monoclinic HfO2 (P21/c), As on Hf's site, net spin 1 μB at charge 0 and 0 μB at charge -1 by HISS (remark: one charge is never the lowest (negative U); the host also self-traps holes; such values missed their lab check) -> vertical emission energy if radiative (hole capture at charge -1) 1.22 eV, vertical photoionization energy (hole release from charge 0) 3.75 eV